{"formula": "(001)-oriented tetragonal BiSc2O2 surface", "sg": "I4/mmm", "xc": "r2SCAN", "remark": "on (001), next to Bi and Sc", "barrier to splitting adsorbed H2 in r2SCAN [eV]": 0.69, "barrier to splitting gaseous H2 in r2SCAN [eV]": 0.59, "transition-state energy for splitting H2 in r2SCAN [eV]": 0.59}
{"formula": "Sr3Ru2O7", "sg": "Cmc21", "case": "(100) surface", "xc": "r2SCAN", "remark": "on (100), next to O and Sr", "barrier to splitting adsorbed H2 in r2SCAN [eV]": 0.24, "barrier to splitting gaseous H2 in r2SCAN [eV]": 0.146, "energy of H2's fragments side by side in r2SCAN [eV]": 0.13, "transition-state energy for splitting H2 in r2SCAN [eV]": 0.15}
{"formula": "(101)-oriented orthorhombic ScIrGe surface", "sg": "Pnma", "xc": "r2SCAN", "remark": "on (101), next to Ir and Sc", "barrier to splitting adsorbed H2 in r2SCAN [eV]": 0.09, "transition-state energy for splitting H2 in r2SCAN [eV]": -0.14}
{"formula": "Zr3Co4Ge4", "sg": "Immm", "case": "(121) surface", "xc": "r2SCAN", "remark": "on (121), next to Co", "barrier to splitting adsorbed H2 in r2SCAN [eV]": 0.09, "transition-state energy for splitting H2 in r2SCAN [eV]": -0.37}
{"formula": "(100)-oriented monoclinic Cu2Mn3O8 surface", "sg": "C2/m", "xc": "r2SCAN", "remark": "on (100), next to Cu and O", "barrier to splitting adsorbed H2 in r2SCAN [eV]": 0.62, "barrier to splitting gaseous H2 in r2SCAN [eV]": 0.525, "energy of H2's fragments side by side in r2SCAN [eV]": 0.04, "transition-state energy for splitting H2 in r2SCAN [eV]": 0.52}
{"formula": "(011)-oriented monoclinic SrMo5O8 surface", "sg": "P21/c", "xc": "r2SCAN", "remark": "on (011), nearest to O", "barrier to splitting adsorbed H2 in r2SCAN [eV]": 0.17, "barrier to splitting gaseous H2 in r2SCAN [eV]": 0.009, "transition-state energy for splitting H2 in r2SCAN [eV]": 0.01}
{"formula": "(100)-oriented perovskite LaTmO3 surface", "xc": "r2SCAN", "remark": "on (100), next to La, O and Tm", "barrier to splitting adsorbed H2 in r2SCAN [eV]": 0.19, "barrier to splitting gaseous H2 in r2SCAN [eV]": 0.031, "energy of H2's fragments side by side in r2SCAN [eV]": -0.52, "transition-state energy for splitting H2 in r2SCAN [eV]": 0.03}
{"formula": "(112)-oriented orthorhombic WMn2B4 surface", "sg": "Immm", "xc": "r2SCAN", "remark": "on (112), next to B and W", "barrier to splitting adsorbed H2 in r2SCAN [eV]": 0.19, "transition-state energy for splitting H2 in r2SCAN [eV]": -0.25}
{"formula": "(103)-oriented orthorhombic Ta2NbC3 surface", "sg": "Immm", "xc": "r2SCAN", "remark": "on (103), next to C and Ta", "barrier to splitting adsorbed H2 in r2SCAN [eV]": 0.63, "barrier to splitting gaseous H2 in r2SCAN [eV]": 0.54, "energy of H2's fragments side by side in r2SCAN [eV]": 0.31, "transition-state energy for splitting H2 in r2SCAN [eV]": 0.54}
{"formula": "trigonal niobium subcarbide (Nb2C)", "sg": "P-3m1", "case": "(0001) face", "xc": "r2SCAN", "remark": "on (0001), next to Nb", "barrier to splitting adsorbed H2 in r2SCAN [eV]": 0.06, "energy of H2's fragments side by side in r2SCAN [eV]": -2.13, "transition-state energy for splitting H2 in r2SCAN [eV]": -0.56}
{"formula": "(31-2)-oriented monoclinic Hf3Zr2N4 surface", "sg": "C2/m", "xc": "r2SCAN", "remark": "on (31−2), next to Hf", "barrier to splitting adsorbed H2 in r2SCAN [eV]": 0.41, "barrier to splitting gaseous H2 in r2SCAN [eV]": 0.16, "transition-state energy for splitting H2 in r2SCAN [eV]": 0.16}
{"formula": "(011)-oriented orthorhombic BaTeS3 surface", "sg": "Pnma", "xc": "r2SCAN", "remark": "on (011), next to Ba, S and Te", "barrier to splitting adsorbed H2 in r2SCAN [eV]": 1.49, "barrier to splitting gaseous H2 in r2SCAN [eV]": 1.426, "transition-state energy for splitting H2 in r2SCAN [eV]": 1.43}